cubic zinc selenide was studied in r2SCAN, where its magnetization M equals 0.00 μ_B/atom.